r²SCAN run on InAlGaP3 (space group Cc) finished: density = 3.825 g/cm³, mean distance to the nearest neighbour = 2.391 Å, lattice constant a = 6.864 Å, lattice constant b = 11.90 Å, lattice constant c = 6.861 Å, β of the conventional cell = 109.4 °
HSE06 run on BaPdH6 (space group R-3m) finished: density = 4.334 g/cm³, mean distance to the nearest neighbour = 1.768 Å, lattice constant a = 5.103 Å, lattice constant c = 12.73 Å, mean distance from the Ba site to its 12 nearest neighbours = 2.831 Å
r²SCAN run on tetragonal Zn3Ir (space group #139) finished: density = 11.87 g/cm³, mean distance to the nearest neighbour = 2.597 Å, lattice constant a = 3.672 Å, lattice constant c = 8.057 Å, mean distance from the Ir site to its 12 nearest neighbours = 2.683 Å
PBEsol run on tetragonal MgVRh2 (space group #123) finished: density = 8.279 g/cm³, mean distance to the nearest neighbour = 2.604 Å, lattice constant a = 2.891 Å, lattice constant c = 6.746 Å, mean distance from the V site to its 12 nearest neighbours = 2.667 Å
r²SCAN run on tetragonal Ca2Au (space group #139) finished: density = 5.207 g/cm³, mean distance to the nearest neighbour = 3.109 Å, lattice constant a = 3.665 Å, lattice constant c = 13.16 Å, mean distance from the Au site to its 8 nearest neighbours = 3.109 Å
r²SCAN run on LaMgZn2 (space group Amm2) finished: density = 5.202 g/cm³, mean distance to the nearest neighbour = 2.764 Å, lattice constant a = 4.454 Å, lattice constant b = 3.830 Å, lattice constant c = 11.00 Å, mean distance from the La site to its 7 nearest neighbours = 3.115 Å
r²SCAN run on orthorhombic ScGaAl3As5 (space group #44) finished: density = 3.960 g/cm³, mean distance to the nearest neighbour = 2.480 Å, lattice constant a = 4.050 Å, lattice constant b = 4.050 Å, lattice constant c = 29.16 Å, mean distance from the Sc site to its 4 nearest neighbours = 2.620 Å
r²SCAN run on SrMg5N2Sb2 (space group I4/mmm) finished: density = 4.354 g/cm³, mean distance to the nearest neighbour = 2.412 Å, lattice constant a = 6.267 Å, lattice constant c = 9.336 Å, mean distance from Sr to its 2 nearest neighbours = 2.522 Å, mean distance from Mg to its 2 nearest neighbours = 2.208 Å
r²SCAN run on NbV2Fe3Ir3Ni3 (space group P-1) (remark: doubtful) finished: density = 12.07 g/cm³, mean distance to the nearest neighbour = 2.584 Å, lattice constant a = 5.235 Å, lattice constant b = 5.256 Å, lattice constant c = 6.427 Å, mean distance from V to its 12 nearest neighbours = 2.615 Å
r²SCAN run on rhombohedral CdIn2SiO6 (space group #146) finished: density = 6.763 g/cm³, mean distance to the nearest neighbour = 1.913 Å, lattice constant a = 5.308 Å, lattice constant c = 14.07 Å, mean distance from the Si site to its 6 nearest neighbours = 1.821 Å
rVV10 run on rock-salt PbSe (space group Fm-3m) finished: density = 7.775 g/cm³, mean distance to the nearest neighbour = 3.126 Å, lattice constant a = 6.253 Å, mean distance from the Pb site to its 3 nearest neighbours = 3.126 Å; vs measured: density = 8.1 g/cm³ (clausthalite, 288 K), a = 6.117 Å (NaCl type, 300 K)
r²SCAN run on orthorhombic hafnium monosilicide (HfSi) (space group #63) finished: density = 10.19 g/cm³, mean distance to the nearest neighbour = 2.555 Å, lattice constant a = 3.695 Å, lattice constant b = 9.789 Å, lattice constant c = 3.722 Å, mean distance from the Hf site to its 7 nearest neighbours = 2.751 Å; vs measured: HfSi (Pnma): density = 10.28 g/cm³ (X-ray)
r²SCAN run on rhombohedral Pb4ZnSSe4 (space group #160) finished: density = 6.070 g/cm³, mean distance to the nearest neighbour = 2.717 Å, lattice constant a = 4.105 Å, lattice constant c = 69.86 Å, mean distance from the Pb site to its 4 nearest neighbours = 2.982 Å
r²SCAN run on cubic Mg6SiO8 (space group #225) finished: density = 3.499 g/cm³, mean distance to the nearest neighbour = 1.956 Å, lattice constant a = 8.307 Å, mean distance from the Si site to its 6 nearest neighbours = 1.817 Å
r²SCAN run on trigonal LaPtBiO6 (space group #149) finished: density = 8.056 g/cm³, mean distance to the nearest neighbour = 2.066 Å, lattice constant a = 5.424 Å, lattice constant c = 5.169 Å, mean distance from the Pt site to its 6 nearest neighbours = 2.002 Å
r²SCAN run on monoclinic Cu2InScO4 (space group #10) finished: density = 5.504 g/cm³, mean distance to the nearest neighbour = 1.906 Å, lattice constant a = 5.665 Å, lattice constant b = 3.261 Å, lattice constant c = 6.021 Å, β of the conventional cell = 107.9 °
r²SCAN run on orthorhombic La2CuSi (space group #47) finished: density = 6.143 g/cm³, mean distance to the nearest neighbour = 3.182 Å, lattice constant a = 3.503 Å, lattice constant b = 3.905 Å, lattice constant c = 7.302 Å, mean distance from the Cu site to its 14 nearest neighbours = 3.421 Å
r²SCAN run on orthorhombic WGe5C6 (space group #21) finished: density = 6.922 g/cm³, mean distance to the nearest neighbour = 1.999 Å, lattice constant a = 4.604 Å, lattice constant b = 13.98 Å, lattice constant c = 4.615 Å, mean distance from the Ge site to its 4 nearest neighbours = 2.001 Å
PBEsol run on tetragonal PbCoCu2O4 (space group #123) finished: density = 7.199 g/cm³, mean distance to the nearest neighbour = 1.971 Å, lattice constant a = 5.481 Å, lattice constant c = 3.510 Å, mean distance from the Pb site to its 8 nearest neighbours = 2.689 Å
r²SCAN run on Hf2Nb3Pt (space group R-3m) finished: density = 12.08 g/cm³, mean distance to the nearest neighbour = 2.846 Å, lattice constant a = 5.354 Å, lattice constant c = 13.80 Å, mean distance from the Nb site to its 6 nearest neighbours = 2.708 Å
r²SCAN run on monoclinic ZrTaNbSi6 (space group #3) finished: density = 6.514 g/cm³, mean distance to the nearest neighbour = 2.592 Å, lattice constant a = 4.841 Å, lattice constant b = 6.671 Å, lattice constant c = 4.843 Å, β of the conventional cell = 119.6 °
r²SCAN run on tetragonal HfGeS4 (space group #88) finished: density = 5.426 g/cm³, mean distance to the nearest neighbour = 2.310 Å, lattice constant a = 5.928 Å, lattice constant c = 13.22 Å, mean distance from the S site to its first shell of neighbours = 2.256 Å
r²SCAN run on monoclinic Ta2Nb4Mo5W (space group #8) finished: density = 11.60 g/cm³, mean distance to the nearest neighbour = 2.762 Å, lattice constant a = 5.626 Å, lattice constant b = 8.997 Å, lattice constant c = 8.371 Å, β of the conventional cell = 109.2 °
r²SCAN run on hcp indium, starting from the Cmcm structure finished: density = 7.176 g/cm³, mean distance to the nearest neighbour = 3.306 Å, lattice constant a = 3.395 Å, lattice constant c = 5.324 Å, shortest distance from In to another atom = 3.306 Å; vs measured: In (distorted ccp, I4/mmm): density = 7.31 g/cm³
r²SCAN run on Tl3IBr2 (space group Immm) finished: density = 6.304 g/cm³, mean distance to the nearest neighbour = 3.344 Å, lattice constant a = 4.814 Å, lattice constant b = 6.836 Å, lattice constant c = 14.40 Å, mean distance from the I site to its 6 nearest neighbours = 3.484 Å
r²SCAN run on cubic TiTaMo2 (space group #216) finished: density = 10.77 g/cm³, mean distance to the nearest neighbour = 2.761 Å, lattice constant a = 6.377 Å, mean distance from the Mo site to its 8 nearest neighbours = 2.761 Å
r²SCAN run on tetragonal MgPt6Si (space group #123) finished: density = 17.13 g/cm³, mean distance to the nearest neighbour = 2.730 Å, lattice constant a = 3.900 Å, lattice constant c = 7.793 Å, mean distance from the Si site to its 12 nearest neighbours = 2.733 Å
r²SCAN run on rhombohedral Mg2AlBiO6 (space group #146) finished: density = 5.904 g/cm³, mean distance to the nearest neighbour = 1.968 Å, lattice constant a = 5.156 Å, lattice constant c = 13.95 Å, mean distance from the Mg site to its first shell of neighbours = 2.090 Å
r²SCAN run on CdIn2TeSSe2 (space group P1) finished: density = 5.149 g/cm³, mean distance to the nearest neighbour = 2.580 Å, lattice constant a = 5.979 Å, lattice constant b = 6.017 Å, lattice constant c = 7.164 Å, mean distance from S to its 3 nearest neighbours = 2.520 Å
HSE06 run on InY2AlN4 (space group I-4) finished: density = 5.133 g/cm³, mean distance to the nearest neighbour = 2.040 Å, lattice constant a = 5.004 Å, lattice constant c = 9.707 Å, mean distance from the Y site to its 4 nearest neighbours = 2.253 Å
r²SCAN run on rhombohedral Ga7NAs6 (space group #160) finished: density = 5.351 g/cm³, mean distance to the nearest neighbour = 2.342 Å, lattice constant a = 3.912 Å, lattice constant c = 66.83 Å, mean distance from the As site to its 4 nearest neighbours = 2.425 Å
r²SCAN run on tetragonal CaAg2In (space group #123) finished: density = 6.917 g/cm³, mean distance to the nearest neighbour = 3.101 Å, lattice constant a = 4.670 Å, lattice constant c = 4.080 Å, mean distance from the Ag site to its 12 nearest neighbours = 3.168 Å